- Mg$_{2}$Y$_{2}$Cu (110) surface (No. 72), 11.5 Å thick: r2SCAN-L theoretical E$_{g}$ 0.00 eV
- CmPd3 (Pm-3m), neutral Cm vacancy, 32-atom cell: r2SCAN (remark: doubtful) N(E) within ~0.4 eV of E$_{F}$ 0.680 states/eV per atom
- V3CoNi2Si3 (P3m1), (11-20) surface, 5.6 Å film: r2SCAN work function φ 4.47 eV
- Pd$_{4}$Te (110) surface (No. 114), 15.2 Å thick: HISS work function φ 5.04 eV
- Sc$_{3}$Co$_{8}$Cu (No. 8), Fe$_\text{Co}$ (site 2 of 4), 1 out of 24: PBEsol N(E) within ~0.4 eV of E$_{F}$ 1.180 states/eV per atom, spin polarization around the Fermi energy -46.52 %, total magnetic moment per cell 25.34 Bohr magnetons, max. atomic spin moment m$_{s}$ 2.111 Bohr magnetons
- Zr$_{2}$ZnAl, (010) film, ~8 Å thick, indexed on the ordered crystal's axes, outermost Al replaced by Ga: optPBE-vdW theoretical E$_{g}$ 0.00 eV
- Ba$_{3}$Pd$_{3}$Cu (001) surface (No. 12), 14.9 Å thick: r2SCAN+SOC N(E) within ~0.2 eV of E$_{F}$ 0.307 states/eV per atom
- Cs$_{2}$Na$_{2}$Tl$_{2}$BiSb (No. 6): HSE06 cell volume per atom 41.2 A^3/atom
- BaGeTe3 (P-1): r2SCAN (remark: doubtful: it relaxed to a cell whose proportions differ from the given one's by over 8%) hole effective mass (harmonic mean over directions) 0.346 mₑ
- Ta5Fe (P4/mmm), (101) surface, 9.1 Å film: r2SCAN+rVV10 work function φ 3.78 eV
- Ti$_{2}$N$_{2}$O (No. 36): r2SCAN total (electronic + ionic) dielectric constant 11.3
- Ag$_{2}$MnSnS$_{4}$ (No. 121), Co$_\text{Ag}$, 1 out of 8: r2SCAN+rVV10 theoretical max. energy gap near E$_{F}$ 0.402 eV, theoretical E$_{gap}$ (HOMO-LUMO) 0.000 eV; vs measured: undoped Ag2MnSnS4 (monoclinic): band gap 2.0 eV
- TaSn3S8 (P2/m): rVV10 N(E) within ~0.4 eV of E$_{F}$ 0.175 states/eV per atom
- NaRuBi$_{2}$O$_{6}$ (No. 146), Ru$_\text{Bi}^{×}$ (site 1 of 2), 30 atoms per supercell: rev-vdW-DF2 N(E) within ~0.4 eV of E$_{F}$ 0.531 states/eV per atom
- K$_{2}$N$_{2}$Cl (010) surface (No. 12), 12.6 Å thick: PBEsol work function φ 1.81 eV
- Pt$_{2}$Ni$_{2}$Cu$_{2}$Al$_{9}$ (No. 164), V$_\text{Ni}^{×}$, 45 atoms per supercell: rev-vdW-DF2 N(E) within ~0.4 eV of E$_{F}$ 0.237 states/eV per atom